Calculated properties

* C2H10K4N2OPbSe4 [P-1]: r2SCAN+rVV10 n(C 2p) per atom summed over filled states 2.9, band center ε_2p − E_VBM of occupied C states -5.85 eV, n(O 2p) per atom summed over filled states 5.0, band center ε_2p − E_VBM of occupied O states -4.80 eV, n(N 2p) per atom summed over filled states 4.1, band center ε_2p − E_VBM of occupied N states -5.03 eV
* Sr2Ir3AgSn4 [P-4m2]: r²SCAN CIE 1976 lightness 79, color coordinate a* -1, yellowness (b*) 11, C*ab 11
* C8H12CdN8O4 [P21/c]: HSE06 calculated energy band gap 4.03 eV
* Zr2MoIr [P4/mmm]: r²SCAN ρλ product along the least favorable axis 11.8 ×10⁻¹⁶ Ω m²
* LaCuGa6 [P4/mmm]: r²SCAN imaginary part of the interband dielectric function at 3 eV 23, imaginary part of the interband dielectric function at 5 eV 7.3
* Co(SO4)2 [P1]: r2SCAN+U volume per atom 13.0 Å³ per atom
* Cs6Fe2O5 [C2/m]: HSE06 calculated smallest direct gap 3.03 eV
* ordered Hf0.25Zr0.75Se2 [R-3m]: r2SCAN+rVV10 energy separation between the two highest valence bands 0.00 eV
* ScZrTiAl [P4/nmm]: r²SCAN Drude plasma energy ħΩ_p 2.23 eV, RMS Fermi velocity 2.31 ×10⁵ m/s, ρ·λ 25.0 ×10⁻¹⁶ Ω m², minimum unscreened plasma frequency 2.13 eV, largest intraband plasma frequency 2.42 eV, resistivity × MFP along the best axis 20.4 ×10⁻¹⁶ Ω m²
* YScCSe [P-3m1]: r²SCAN selenium electric field gradient (Vzz) 5.34 ×10²¹ V/m², EFG asymmetry parameter η at the Se site 0.00
* La3Rh2 [P-3m1]: r²SCAN CIE 1976 lightness 76, color coordinate a* 0.00, yellowness (b*) 1, C*ab 1
* YGaGe [P3m1]: r²SCAN CIE 1976 lightness 74, color coordinate a* 2, yellowness (b*) -2, C*ab 2
* SrVO3 [Cmcm]: r2SCAN+U energy above hull (E_hull) 67 meV atom⁻¹, ρ 3.39 g/cm^3
* Zr2NiAl2 [C2/c]: r²SCAN intensity reflection coefficient at 450 nm 47 %, intensity reflection coefficient at 550 nm 45 %, intensity reflection coefficient at 633 nm 48 %, intensity reflection coefficient at 650 nm 49 %
* Zr3GeO [Cmcm]: r²SCAN calculated energy band gap 0.00 eV
* LaY2Sb2 [P4/mbm]: r2SCAN+rVV10 modulus of rigidity (G) 42.2 GPa, elastic modulus (E) 103 GPa, Poisson's coefficient ν 0.23, ρ 6.35 g/cm^3, B 62.9 GPa, universal anisotropy index (5G_V/GR + KV/KR − 6) 0.08
* ordered Cs0.4Rb0.6Br [C2/m]: r2SCAN + spin-orbit coupling valence-band spin-splitting energy 0.00 meV, spin-splitting parameter α of the valence band 0.00 eV Å, spin splitting of the conduction band 0.00 meV, conduction-band spin-splitting coefficient α 0.00 eV Å
* BaBiCoO4 [P-1]: r2SCAN+U energy offset ΔE to the next same-spin valence band 0.11 eV
* CsKZnCl4 [P21/m]: r2SCAN+rVV10 n(Cs 5p) per atom summed over filled states 6.0, band center ε_5p − E_VBM of occupied Cs states -6.08 eV, n(K 3p) per atom summed over filled states 6.0, band center ε_3p − E_VBM of occupied K states -11.45 eV, n(Zn 3d) per atom summed over filled states 10, band center ε_3d − E_VBM of occupied Zn states -4.83 eV
* SrTiVO5 [C2/c]: r2SCAN+U net magnetization 0.11 T
* Tl2ScInBr6 [R-3]: r2SCAN+rVV10 magnitude of CQ(Br) 78.6 MHz, highest NQR transition frequency for Br 39.6 MHz
* Mn3Pd3Au2 [Pmmm]: r²SCAN density of states at the Fermi level 0.21 per eV per atom
* Ba5ZnI4 [I4/m]: HSE06 size of the largest magnetic moment inside any zinc atomic sphere 0.18 Bohr magnetons
* RaCo3V2O8(OH)2 [R-3m]: r2SCAN+U net magnetization 0.16 T